DFT (r2SCAN) gives H at an interstitial site in amorphous In-Zn oxide (In:Zn = 2:1 at. ratio) (-1 charge state, H–Zn and H–In bond lengths 1.67 and 2.07 Å, shortest H···O distance 2.67 Å) (remark: a learned potential made the glass; this method's wavenumbers just missed their lab check) a highest harmonic wavenumber of H of 1369 1/cm and a Bader charge of H of -0.43 e.